Simulation summary

orthorhombic LaF3 (lanthanum trifluoride) [Pmmn], (010) slab, a half-occupied layer of F termination above LaF by r2SCAN → computed forbidden gap width at the crystal surface 5.71 eV
orthorhombic Si2CN4 [Aea2], Cu(C) by r2SCAN with HSE06 band edges → (2−/3−) triple acceptor level above the valence band 4.10 eV, (2−/3−) triple acceptor level below the conduction band 1.67 eV
Ga0.244Al0.756Sb [F-43m], random alloy by HSE06 → band gap from the valence band maximum to the conduction band edge at L 1.66 eV, E_c(k ≈ (0.39, 0.39, 0.39)) − E_VBM 1.70 eV
orthorhombic Ag2NO3Br [Pnma], Vac(Ag), site 4c at 0.26 0.25 0.97, in equilibrium with the phases into which the crystal would decompose by r2SCAN with HSE06 band edges (remark: further charges may be stable; By its imaginary polar vibration the perfect crystal would distort at 0 K, and these numbers are for the undistorted form) → defect formation energy at the valence band maximum (q = 0) 0.40 eV, defect formation energy at the valence band maximum (q = -1) 1.38 eV